{"formula": "Ta-Ni-Ga compound TaNiGa", "sg": "P-6m2", "xc": "PET-OMat-S (machine-learned potential)", "remark": "without LO-TO splitting", "top zone-centre optical mode [cm^-1]": 276}
{"formula": "Zr-Ir-Zn compound Zr2IrZn", "sg": "P21/m", "xc": "MACE-MPA-0 (machine-learned potential)", "remark": "without LO-TO splitting", "top zone-centre optical mode [cm^-1]": 193}
{"formula": "ScSeS", "sg": "C2/m", "xc": "PET-MAD-S 1.6 (machine-learned potential)", "remark": "without LO-TO splitting", "top zone-centre optical mode [cm^-1]": 304}
{"formula": "manganese cobalt germanide Mn2Co3Ge", "sg": "P-3m1", "xc": "PET-OMat-S (machine-learned potential)", "remark": "without LO-TO splitting", "top zone-centre optical mode [cm^-1]": 276}